Calculated properties

ordered Si0.5Ge0.5 in I-4m2 | DFT (PBE) | electronic density of states near the Fermi level (within about 0.2 eV): 0.363 states/eV per atom | Fermi velocity averaged over the Fermi surface: 13.38 10⁵ m/s
SCl6 in Im-3m | DFT-LDA | electronic density of states near the Fermi level (within about 0.2 eV): 0.962 states/eV per atom | stiffness matrix element C11: 94.79 GPa | stiffness matrix element C12: 11.41 GPa | stiffness matrix element C44: -11.01 GPa
MgW in Cmmm, +1.5% biaxial strain in the (001) plane, other dimensions held | DFT (PBEsol) | electronic density of states near the Fermi level (within about 0.2 eV): 0.555 states/eV per atom | Fermi velocity averaged over the Fermi surface: 4.910 10⁵ m/s | strain energy: 9.348 meV atom⁻¹ | mean in-plane stress σ_∥ (positive = tensile): 6.038 GPa
ordered Si0.5Sn0.5 in Amm2 | r2SCAN+rVV10 | electronic density of states near the Fermi level (within about 0.2 eV): 0.356 states/eV per atom